Relaxed structures from a DFT study of these cases, among others:
- the reaction O(surface) + H2S(g) → S(surface) + H2O(g) on initially bare amorphous InGaZnO4, after replacing 0.9 O per nm² by S
- the reaction O(surface) + 1/2 S2(g) → S(surface) + 1/2 O2(g) on initially bare amorphous InGaZnO4, after replacing 0.9 O per nm² by S
- the reaction O(surface) + H2S(g) → S(surface) + H2O(g) on initially bare amorphous InGaZnO4, after replacing 1.7 O per nm² by S
- the reaction O(surface) + 1/2 S2(g) → S(surface) + 1/2 O2(g) on initially bare amorphous InGaZnO4, after replacing 1.7 O per nm² by S
- the reaction O(surface) + H2S(g) → S(surface) + H2O(g) on initially bare amorphous InGaZnO4, after replacing 3.4 O per nm² by S
- the reaction O(surface) + 1/2 S2(g) → S(surface) + 1/2 O2(g) on initially bare amorphous InGaZnO4, after replacing 3.4 O per nm² by S
- the reaction O(surface) + H2S(g) → S(surface) + H2O(g) on initially bare amorphous InGaZnO4, after replacing 6.0 O per nm² by S
- the reaction O(surface) + 1/2 S2(g) → S(surface) + 1/2 O2(g) on initially bare amorphous InGaZnO4, after replacing 6.0 O per nm² by S

They can include metastable forms and reference structures, such as a clean host or a free molecule. Learned potentials proposed many of the starting structures, and made any amorphous part.

The surface at one coverage (Ga12H6In12O50SZn12), relaxed in r2SCAN+rVV10 with the first 49 atoms held:
93
Lattice="10.829 0 0 0.3179 10.7511 0 0 0 31" pbc="T T F"
H 6.159 1.301 2.038
H 9.985 6.903 2
O 6.706 1.677 2.732
H 1.831 8.44 2.737
O 10.09 6.826 2.95
O 8.868 9.608 3.05
H 6.772 5.285 3.134
O 2.513 8.651 3.381
H 3.297 10.146 3.561
Zn 3.717 7.121 3.902
Zn 6.086 3.032 4.03
O 6.423 4.947 3.963
O 2.601 5.678 4.016
In 7.698 0.346 4.124
Zn 0.766 6.134 4.088
Ga 9.493 8.29 4.071
O 3.888 10.652 4.162
O 5.386 7.717 4.442
O 4.489 2.702 5.114
O 0.259 7.92 5.051
O 1.716 3.176 5.243
Zn 1.709 9.127 5.236
Ga 4.83 9.322 5.173
O 7.258 2.042 5.269
In 2.622 1.39 5.402
H 9.552 5.044 5.396
O 10.501 5.272 5.447
O 6.345 10.305 5.376
O 8.415 7.617 5.45
In 3.377 4.463 5.578
In 6.727 6.307 5.645
O 9.246 10.389 5.787
O 0.994 0.127 5.881
O 3.435 8.629 6.243
In 5.629 1.426 6.6
O 8.09 4.944 6.619
O 4.987 5.459 6.582
Ga 10.218 0.599 6.681
O 9.913 2.411 6.734
Zn 8.079 2.971 6.749
In 10.23 7.105 6.838
In 7.68 9.351 6.783
In 0.573 3.853 6.89
O 3.678 0.929 7.12
O 2.184 5.177 7.183
Zn 4.381 7.154 7.381
O 6.287 7.765 7.385
O 6.467 2.804 7.964
Zn 2.419 8.977 7.968
O 6.573 0.072 8.001
O 0.618 8.401 7.992
O 10.432 5.521 8.186
O 8.841 8.294 8.177
Zn 5.696 4.555 8.292
O 1.501 2.454 8.387
Ga 8.698 4.995 8.423
O 9.993 0.283 8.536
Ga 2.912 1.26 8.797
O 3.236 7.326 8.923
Ga 7.15 7.519 9.11
Ga 10.227 9.243 9.078
In 2.361 5.399 9.233
O 7.158 5.666 9.161
O 9.017 3.407 9.296
O 2.846 10.249 9.317
In 10.667 2.055 9.621
O 4.254 4.57 9.594
In 6.378 1.167 9.675
O 4.339 1.682 9.895
O 5.831 8.426 10.177
Zn 3.944 8.473 10.326
O 8.376 7.833 10.561
Ga 4.689 3.289 10.848
O 1.19 4.722 10.803
O 6.53 2.884 10.921
O 10.696 9.601 10.872
O 1.391 1.545 10.987
Ga 8.269 3.376 11.028
Zn 1.963 10.46 11.084
O 7.464 10.629 11.231
Zn 9.011 0.121 11.418
O 9.393 1.943 11.373
Ga 7.027 8.875 11.522
O 8.836 4.936 11.822
Zn 0.711 8.147 11.954
Ga 8.535 6.779 12.098
In 1.947 3.11 12.239
Ga 10.73 5.06 12.168
S 2.808 8.76 12.294
O 3.899 3.34 12.431
O 10.373 6.847 12.512
O 7.326 7.816 12.968
O 0.471 3.867 13.353

The surface at one coverage (Ga12H6In12O49S2Zn12), relaxed in r2SCAN+rVV10 with the first 49 atoms held:
93
Lattice="10.829 0 0 0.3179 10.7511 0 0 0 31" pbc="T T F"
H 6.159 1.301 2.038
H 9.985 6.903 2
O 6.706 1.677 2.732
H 1.831 8.44 2.737
O 10.09 6.826 2.95
O 8.868 9.608 3.05
H 6.772 5.285 3.134
O 2.513 8.651 3.381
H 3.297 10.146 3.561
Zn 3.717 7.121 3.902
Zn 6.086 3.032 4.03
O 6.423 4.947 3.963
O 2.601 5.678 4.016
In 7.698 0.346 4.124
Zn 0.766 6.134 4.088
Ga 9.493 8.29 4.071
O 3.888 10.652 4.162
O 5.386 7.717 4.442
O 4.489 2.702 5.114
O 0.259 7.92 5.051
O 1.716 3.176 5.243
Zn 1.709 9.127 5.236
Ga 4.83 9.322 5.173
O 7.258 2.042 5.269
In 2.622 1.39 5.402
H 9.552 5.044 5.396
O 10.501 5.272 5.447
O 6.345 10.305 5.376
O 8.415 7.617 5.45
In 3.377 4.463 5.578
In 6.727 6.307 5.645
O 9.246 10.389 5.787
O 0.994 0.127 5.881
O 3.435 8.629 6.243
In 5.629 1.426 6.6
O 8.09 4.944 6.619
O 4.987 5.459 6.582
Ga 10.218 0.599 6.681
O 9.913 2.411 6.734
Zn 8.079 2.971 6.749
In 10.23 7.105 6.838
In 7.68 9.351 6.783
In 0.573 3.853 6.89
O 3.678 0.929 7.12
O 2.184 5.177 7.183
Zn 4.381 7.154 7.381
O 6.287 7.765 7.385
O 6.467 2.804 7.964
Zn 2.419 8.977 7.968
O 6.582 0.082 7.987
O 0.608 8.424 7.964
O 10.429 5.529 8.19
O 8.823 8.298 8.232
Zn 5.702 4.561 8.293
O 1.505 2.46 8.389
Ga 8.696 4.998 8.426
O 9.997 0.299 8.535
Ga 2.911 1.261 8.798
O 3.222 7.323 8.915
Ga 7.137 7.534 9.13
Ga 10.236 9.265 9.066
In 2.365 5.389 9.231
O 7.159 5.679 9.161
O 9.016 3.404 9.288
O 2.831 10.252 9.318
In 10.676 2.065 9.629
O 4.262 4.579 9.597
In 6.375 1.185 9.655
O 4.335 1.69 9.892
O 5.802 8.486 10.128
Zn 3.922 8.477 10.315
O 8.271 7.826 10.672
Ga 4.691 3.296 10.85
O 1.19 4.695 10.788
O 6.529 2.894 10.915
O 10.684 9.591 10.863
O 1.397 1.54 10.994
Ga 8.271 3.36 11.023
Zn 1.962 10.456 11.095
O 7.459 10.652 11.184
Zn 9 0.112 11.407
O 9.398 1.932 11.369
Ga 6.935 8.93 11.532
O 8.851 4.911 11.807
Zn 0.697 8.141 11.941
In 1.956 3.107 12.245
Ga 10.736 5.047 12.152
Ga 8.51 6.735 12.156
S 2.797 8.736 12.286
O 3.906 3.342 12.435
O 10.37 6.831 12.485
O 0.481 3.871 13.353
S 7.056 7.812 13.448

The surface at one coverage (Ga12H6In12O47S4Zn12), relaxed in r2SCAN+rVV10 with the first 49 atoms held:
93
Lattice="10.829 0 0 0.3179 10.7511 0 0 0 31" pbc="T T F"
H 6.159 1.301 2.038
H 9.985 6.903 2
O 6.706 1.677 2.732
H 1.831 8.44 2.737
O 10.09 6.826 2.95
O 8.868 9.608 3.05
H 6.772 5.285 3.134
O 2.513 8.651 3.381
H 3.297 10.146 3.561
Zn 3.717 7.121 3.902
Zn 6.086 3.032 4.03
O 6.423 4.947 3.963
O 2.601 5.678 4.016
In 7.698 0.346 4.124
Zn 0.766 6.134 4.088
Ga 9.493 8.29 4.071
O 3.888 10.652 4.162
O 5.386 7.717 4.442
O 4.489 2.702 5.114
O 0.259 7.92 5.051
O 1.716 3.176 5.243
Zn 1.709 9.127 5.236
Ga 4.83 9.322 5.173
O 7.258 2.042 5.269
In 2.622 1.39 5.402
H 9.552 5.044 5.396
O 10.501 5.272 5.447
O 6.345 10.305 5.376
O 8.415 7.617 5.45
In 3.377 4.463 5.578
In 6.727 6.307 5.645
O 9.246 10.389 5.787
O 0.994 0.127 5.881
O 3.435 8.629 6.243
In 5.629 1.426 6.6
O 8.09 4.944 6.619
O 4.987 5.459 6.582
Ga 10.218 0.599 6.681
O 9.913 2.411 6.734
Zn 8.079 2.971 6.749
In 10.23 7.105 6.838
In 7.68 9.351 6.783
In 0.573 3.853 6.89
O 3.678 0.929 7.12
O 2.184 5.177 7.183
Zn 4.381 7.154 7.381
O 6.287 7.765 7.385
O 6.467 2.804 7.964
Zn 2.419 8.977 7.968
O 6.572 0.073 7.989
O 0.61 8.423 7.963
O 10.44 5.535 8.199
O 8.829 8.295 8.22
Zn 5.702 4.559 8.291
O 1.521 2.483 8.39
Ga 8.7 5.004 8.425
O 10.001 0.294 8.53
Ga 2.921 1.273 8.806
O 3.209 7.3 8.92
Ga 7.132 7.539 9.126
Ga 10.237 9.26 9.066
In 2.344 5.356 9.245
O 7.159 5.684 9.154
O 9.039 3.397 9.252
O 2.837 10.259 9.306
In 10.689 2.056 9.61
O 4.25 4.561 9.594
In 6.374 1.178 9.652
O 4.335 1.71 9.919
O 5.791 8.487 10.123
Zn 3.914 8.443 10.323
O 8.268 7.868 10.652
O 6.572 2.902 10.85
Ga 4.733 3.316 10.862
O 1.207 4.647 10.872
O 10.694 9.603 10.858
O 1.434 1.542 10.962
Ga 8.305 3.362 10.99
Zn 1.973 10.451 11.08
O 7.448 10.663 11.199
O 9.418 1.925 11.341
Zn 8.992 0.109 11.401
Ga 6.917 8.94 11.53
O 8.856 4.951 11.705
Zn 0.712 8.159 11.947
Ga 8.508 6.753 12.116
Ga 10.723 5.055 12.177
In 1.926 3.013 12.328
S 2.809 8.753 12.296
O 10.366 6.854 12.442
S 4.166 3.455 12.955
S 7.043 7.791 13.426
S 0.232 3.711 13.868

The surface at one coverage (Ga12H6In12O44S7Zn12), relaxed in r2SCAN+rVV10 with the first 49 atoms held:
93
Lattice="10.829 0 0 0.3179 10.7511 0 0 0 31" pbc="T T F"
H 6.159 1.301 2.038
H 9.985 6.903 2
O 6.706 1.677 2.732
H 1.831 8.44 2.737
O 10.09 6.826 2.95
O 8.868 9.608 3.05
H 6.772 5.285 3.134
O 2.513 8.651 3.381
H 3.297 10.146 3.561
Zn 3.717 7.121 3.902
Zn 6.086 3.032 4.03
O 6.423 4.947 3.963
O 2.601 5.678 4.016
In 7.698 0.346 4.124
Zn 0.766 6.134 4.088
Ga 9.493 8.29 4.071
O 3.888 10.652 4.162
O 5.386 7.717 4.442
O 4.489 2.702 5.114
O 0.259 7.92 5.051
O 1.716 3.176 5.243
Zn 1.709 9.127 5.236
Ga 4.83 9.322 5.173
O 7.258 2.042 5.269
In 2.622 1.39 5.402
H 9.552 5.044 5.396
O 10.501 5.272 5.447
O 6.345 10.305 5.376
O 8.415 7.617 5.45
In 3.377 4.463 5.578
In 6.727 6.307 5.645
O 9.246 10.389 5.787
O 0.994 0.127 5.881
O 3.435 8.629 6.243
In 5.629 1.426 6.6
O 8.09 4.944 6.619
O 4.987 5.459 6.582
Ga 10.218 0.599 6.681
O 9.913 2.411 6.734
Zn 8.079 2.971 6.749
In 10.23 7.105 6.838
In 7.68 9.351 6.783
In 0.573 3.853 6.89
O 3.678 0.929 7.12
O 2.184 5.177 7.183
Zn 4.381 7.154 7.381
O 6.287 7.765 7.385
O 6.467 2.804 7.964
Zn 2.419 8.977 7.968
O 0.597 8.472 7.798
O 6.598 0.092 8.029
O 10.447 5.542 8.188
O 1.419 2.459 8.447
Zn 5.709 4.543 8.362
Ga 8.703 5.02 8.435
O 8.781 8.277 8.367
O 9.999 0.257 8.473
Ga 2.833 1.249 8.766
O 3.219 7.383 8.924
Ga 10.284 9.259 8.995
In 2.302 5.51 9.191
O 7.189 5.72 9.208
Ga 7.119 7.564 9.151
O 2.684 10.283 9.295
O 9.075 3.547 9.465
In 10.52 1.959 9.63
O 4.135 4.558 9.572
In 6.559 1.132 9.795
O 4.228 1.594 9.968
O 5.74 8.403 10.01
Zn 3.85 8.61 10.308
O 6.353 3.12 10.73
O 10.919 9.211 10.686
Ga 4.533 3.279 10.795
O 1.164 1.483 11.056
Ga 8.106 3.414 11.079
O 8.088 7.904 11.108
Zn 1.651 10.321 11.065
S 8.743 1.266 11.33
S 1.249 5.115 11.377
O 6.311 10.702 11.524
Ga 6.45 8.902 11.651
Zn 4.179 0.542 11.881
Zn 9.903 8.301 11.876
O 8.533 4.922 12.066
S 3.26 9.418 12.344
In 1.589 2.835 12.524
Ga 7.778 6.58 12.515
S 3.994 2.67 12.909
Ga 10.27 5.103 12.872
S 5.901 7.398 13.238
S 9.736 7.134 13.748
S 10.747 3.393 14.161

The surface at one coverage (Ga12H6In12O42S9Zn12), relaxed in r2SCAN+rVV10 with the first 49 atoms held:
93
Lattice="10.829 0 0 0.3179 10.7511 0 0 0 31" pbc="T T F"
H 6.159 1.301 2.038
H 9.985 6.903 2
O 6.706 1.677 2.732
H 1.831 8.44 2.737
O 10.09 6.826 2.95
O 8.868 9.608 3.05
H 6.772 5.285 3.134
O 2.513 8.651 3.381
H 3.297 10.146 3.561
Zn 3.717 7.121 3.902
Zn 6.086 3.032 4.03
O 6.423 4.947 3.963
O 2.601 5.678 4.016
In 7.698 0.346 4.124
Zn 0.766 6.134 4.088
Ga 9.493 8.29 4.071
O 3.888 10.652 4.162
O 5.386 7.717 4.442
O 4.489 2.702 5.114
O 0.259 7.92 5.051
O 1.716 3.176 5.243
Zn 1.709 9.127 5.236
Ga 4.83 9.322 5.173
O 7.258 2.042 5.269
In 2.622 1.39 5.402
H 9.552 5.044 5.396
O 10.501 5.272 5.447
O 6.345 10.305 5.376
O 8.415 7.617 5.45
In 3.377 4.463 5.578
In 6.727 6.307 5.645
O 9.246 10.389 5.787
O 0.994 0.127 5.881
O 3.435 8.629 6.243
In 5.629 1.426 6.6
O 8.09 4.944 6.619
O 4.987 5.459 6.582
Ga 10.218 0.599 6.681
O 9.913 2.411 6.734
Zn 8.079 2.971 6.749
In 10.23 7.105 6.838
In 7.68 9.351 6.783
In 0.573 3.853 6.89
O 3.678 0.929 7.12
O 2.184 5.177 7.183
Zn 4.381 7.154 7.381
O 6.287 7.765 7.385
O 6.467 2.804 7.964
Zn 2.419 8.977 7.968
O 6.594 0.135 7.995
O 8.858 8.178 8.146
O 10.438 5.407 8.202
O 0.737 8.06 8.243
Zn 5.604 4.536 8.365
O 10.437 10.693 8.404
Ga 8.711 4.842 8.616
Ga 3.219 0.941 8.867
O 3.424 7.459 8.937
Ga 7.263 7.459 8.972
S 1.503 2.45 9.116
O 7.113 5.653 9.078
In 1.88 5.977 9.078
Ga 10.353 9.068 9.335
O 8.727 3.079 9.374
O 3.106 10.03 9.455
In 6.751 1.519 9.613
O 4.604 1.616 9.88
In 10.173 1.275 10.022
S 4.072 4.83 10.132
O 6.433 8.546 10.217
Zn 4.448 8.372 10.332
O 8.186 0.285 10.514
O 9.22 8.209 10.604
O 0.961 6.528 10.819
Ga 3.579 2.816 10.914
O 9.05 5.391 10.866
O 0.333 10.083 10.931
Ga 8.711 3.667 11.209
Ga 7.822 9.4 11.154
Zn 2.257 10.074 11.295
Ga 10.031 6.757 11.462
O 10.217 2.675 11.578
S 6.864 2.767 12.067
S 2.786 1.29 12.37
S 3.398 8.335 12.367
Ga 1.864 6.646 12.489
Zn 10.386 9.722 12.85
Zn 8.15 1.111 12.989
In 0.809 2.645 13.1
S 2.335 4.585 13.281
S 7.903 9.645 13.32
S 10.75 7.478 13.48
S 10.173 0.948 14.168

The surface at one coverage (Ga12H6In12O42S9Zn12), relaxed in r2SCAN+rVV10 with the first 49 atoms held:
93
Lattice="10.829 0 0 0.3179 10.7511 0 0 0 31" pbc="T T F"
H 6.159 1.301 2.038
H 9.985 6.903 2
O 6.706 1.677 2.732
H 1.831 8.44 2.737
O 10.09 6.826 2.95
O 8.868 9.608 3.05
H 6.772 5.285 3.134
O 2.513 8.651 3.381
H 3.297 10.146 3.561
Zn 3.717 7.121 3.902
Zn 6.086 3.032 4.03
O 6.423 4.947 3.963
O 2.601 5.678 4.016
In 7.698 0.346 4.124
Zn 0.766 6.134 4.088
Ga 9.493 8.29 4.071
O 3.888 10.652 4.162
O 5.386 7.717 4.442
O 4.489 2.702 5.114
O 0.259 7.92 5.051
O 1.716 3.176 5.243
Zn 1.709 9.127 5.236
Ga 4.83 9.322 5.173
O 7.258 2.042 5.269
In 2.622 1.39 5.402
H 9.552 5.044 5.396
O 10.501 5.272 5.447
O 6.345 10.305 5.376
O 8.415 7.617 5.45
In 3.377 4.463 5.578
In 6.727 6.307 5.645
O 9.246 10.389 5.787
O 0.994 0.127 5.881
O 3.435 8.629 6.243
In 5.629 1.426 6.6
O 8.09 4.944 6.619
O 4.987 5.459 6.582
Ga 10.218 0.599 6.681
O 9.913 2.411 6.734
Zn 8.079 2.971 6.749
In 10.23 7.105 6.838
In 7.68 9.351 6.783
In 0.573 3.853 6.89
O 3.678 0.929 7.12
O 2.184 5.177 7.183
Zn 4.381 7.154 7.381
O 6.287 7.765 7.385
O 6.467 2.804 7.964
Zn 2.419 8.977 7.968
O 0.574 8.486 7.842
O 6.654 0.148 7.982
O 10.389 5.497 8.197
Zn 5.668 4.54 8.348
O 8.797 8.213 8.285
Ga 8.698 4.866 8.437
O 9.908 0.278 8.537
O 1.527 2.58 8.549
Ga 2.933 1.279 8.787
Ga 7.158 7.465 8.999
O 7.182 5.646 9.101
Ga 10.249 9.246 9.056
O 2.276 10.497 9.148
In 2.423 5.249 9.232
S 3.498 7.482 9.434
O 9.033 3.33 9.504
In 6.423 1.428 9.635
O 4.23 4.338 9.617
In 10.669 1.954 9.664
O 4.317 1.292 9.982
O 6.541 8.458 10.329
O 6.531 3.377 10.825
Zn 2.486 10.208 11.007
S 0.907 4.814 11.066
Ga 8.258 3.788 11.198
Zn 10.155 6.415 11.206
S 10.188 8.671 11.223
Ga 4.977 4.246 11.307
O 8.464 5.631 11.588
Ga 5.398 7.859 11.684
Zn 7.893 9.168 11.706
S 0.604 0.985 11.788
S 7.04 0.599 11.864
Zn 4.673 0.777 11.925
O 5.471 5.952 11.95
O 9.332 3.056 12.429
S 3.963 9.45 12.489
In 1.52 3.065 12.834
S 4.011 2.884 12.882
Ga 7.177 6.125 12.886
O 6.918 7.934 12.875
Ga 9.348 3.893 14.01
S 7.54 4.928 14.71
S 0.504 3.801 14.905

The surface at one coverage (Ga12H6In12O37S14Zn12), relaxed in r2SCAN+rVV10 with the first 49 atoms held:
93
Lattice="10.829 0 0 0.3179 10.7511 0 0 0 31" pbc="T T F"
H 6.159 1.301 2.038
H 9.985 6.903 2
O 6.706 1.677 2.732
H 1.831 8.44 2.737
O 10.09 6.826 2.95
O 8.868 9.608 3.05
H 6.772 5.285 3.134
O 2.513 8.651 3.381
H 3.297 10.146 3.561
Zn 3.717 7.121 3.902
Zn 6.086 3.032 4.03
O 6.423 4.947 3.963
O 2.601 5.678 4.016
In 7.698 0.346 4.124
Zn 0.766 6.134 4.088
Ga 9.493 8.29 4.071
O 3.888 10.652 4.162
O 5.386 7.717 4.442
O 4.489 2.702 5.114
O 0.259 7.92 5.051
O 1.716 3.176 5.243
Zn 1.709 9.127 5.236
Ga 4.83 9.322 5.173
O 7.258 2.042 5.269
In 2.622 1.39 5.402
H 9.552 5.044 5.396
O 10.501 5.272 5.447
O 6.345 10.305 5.376
O 8.415 7.617 5.45
In 3.377 4.463 5.578
In 6.727 6.307 5.645
O 9.246 10.389 5.787
O 0.994 0.127 5.881
O 3.435 8.629 6.243
In 5.629 1.426 6.6
O 8.09 4.944 6.619
O 4.987 5.459 6.582
Ga 10.218 0.599 6.681
O 9.913 2.411 6.734
Zn 8.079 2.971 6.749
In 10.23 7.105 6.838
In 7.68 9.351 6.783
In 0.573 3.853 6.89
O 3.678 0.929 7.12
O 2.184 5.177 7.183
Zn 4.381 7.154 7.381
O 6.287 7.765 7.385
O 6.467 2.804 7.964
Zn 2.419 8.977 7.968
O 6.636 0.141 7.924
O 10.398 5.44 8.168
O 8.875 8.206 8.184
O 0.734 8.013 8.266
Zn 5.657 4.551 8.374
O 10.477 10.717 8.422
Ga 8.68 4.848 8.465
Ga 3.057 1.101 8.844
In 1.769 6.035 9.023
O 3.377 7.405 8.959
Ga 7.266 7.54 9.027
S 1.361 2.617 9.095
O 7.212 5.715 9.134
Ga 10.308 9.063 9.319
O 2.979 10.17 9.336
In 6.653 1.347 9.585
O 8.745 3.37 9.613
O 4.555 1.723 9.694
In 10.141 1.44 10.036
S 4.155 4.847 10.145
O 8.287 0.319 10.386
S 6.162 8.848 10.443
Zn 4.4 7.177 10.69
O 9.236 8.225 10.727
S 0.65 5.612 11.143
Ga 4.353 2.808 11.202
Ga 8.154 3.915 11.349
Zn 2.841 9.942 11.265
S 0.567 10.096 11.258
Ga 8.128 9.623 11.435
S 6.497 2.461 11.929
Ga 9.727 6.885 11.963
S 9.936 2.74 12.314
S 7.811 5.837 12.341
S 3.133 1.299 12.371
S 3.438 8.021 12.537
Ga 1.861 6.418 12.982
Zn 10.861 9.654 13.507
In 1.393 2.563 13.591
S 8.329 9.937 13.619
Zn 9.142 1.118 13.659
S 10.828 7.416 13.924
S 2.659 4.602 14.04
S 0.246 0.747 14.897

The surface at one coverage (Ga12H6In12O37S14Zn12), relaxed in r2SCAN+rVV10 with the first 49 atoms held:
93
Lattice="10.829 0 0 0.3179 10.7511 0 0 0 31" pbc="T T F"
H 6.159 1.301 2.038
H 9.985 6.903 2
O 6.706 1.677 2.732
H 1.831 8.44 2.737
O 10.09 6.826 2.95
O 8.868 9.608 3.05
H 6.772 5.285 3.134
O 2.513 8.651 3.381
H 3.297 10.146 3.561
Zn 3.717 7.121 3.902
Zn 6.086 3.032 4.03
O 6.423 4.947 3.963
O 2.601 5.678 4.016
In 7.698 0.346 4.124
Zn 0.766 6.134 4.088
Ga 9.493 8.29 4.071
O 3.888 10.652 4.162
O 5.386 7.717 4.442
O 4.489 2.702 5.114
O 0.259 7.92 5.051
O 1.716 3.176 5.243
Zn 1.709 9.127 5.236
Ga 4.83 9.322 5.173
O 7.258 2.042 5.269
In 2.622 1.39 5.402
H 9.552 5.044 5.396
O 10.501 5.272 5.447
O 6.345 10.305 5.376
O 8.415 7.617 5.45
In 3.377 4.463 5.578
In 6.727 6.307 5.645
O 9.246 10.389 5.787
O 0.994 0.127 5.881
O 3.435 8.629 6.243
In 5.629 1.426 6.6
O 8.09 4.944 6.619
O 4.987 5.459 6.582
Ga 10.218 0.599 6.681
O 9.913 2.411 6.734
Zn 8.079 2.971 6.749
In 10.23 7.105 6.838
In 7.68 9.351 6.783
In 0.573 3.853 6.89
O 3.678 0.929 7.12
O 2.184 5.177 7.183
Zn 4.381 7.154 7.381
O 6.287 7.765 7.385
O 6.467 2.804 7.964
Zn 2.419 8.977 7.968
O 0.565 8.587 7.691
O 6.599 0.132 7.975
Zn 5.538 4.511 8.305
O 8.754 8.252 8.342
O 9.898 0.24 8.51
Ga 8.441 4.782 8.537
S 10.488 5.635 8.755
Ga 3.08 1.047 8.874
S 1.48 2.699 9.013
Ga 10.271 9.22 8.995
O 6.954 5.674 9.083
Ga 7.095 7.509 9.063
In 2.464 5.179 9.32
O 2.336 10.376 9.25
S 3.514 7.447 9.411
In 6.529 1.426 9.643
O 8.822 3.275 9.622
O 4.268 4.235 9.7
O 4.479 1.159 10.039
In 10.182 1.633 10.09
O 6.719 8.536 10.498
O 6.495 3.241 11.049
S 10.712 8.687 11.122
Zn 2.071 9.881 11.089
S 8.104 0.675 11.318
Zn 10.664 6.376 11.273
Ga 8.198 3.767 11.369
Ga 4.93 4.107 11.41
S 8.466 6.037 11.556
S 1.724 5.344 11.744
Zn 8.327 9.197 11.659
Zn 4.04 0.878 11.89
Ga 5.531 8.212 11.899
S 0.714 0.994 12.073
S 3.82 9.534 12.525
O 9.446 3.277 12.572
S 5.122 6.069 12.643
In 1.518 3.157 12.953
S 4.027 2.789 13.051
Ga 7.279 6.332 13.513
S 7.182 8.611 13.581
Ga 9.5 3.951 14.244
S 0.613 3.662 15.146
S 7.809 4.989 15.174
